formula & symmetry & case & theory & calculated band gap [eV] \\
\hline
AlGaCO & R3m, rhombohedral & superlattice, 1/1 stacking & DFT-r2SCAN & 0.00 \\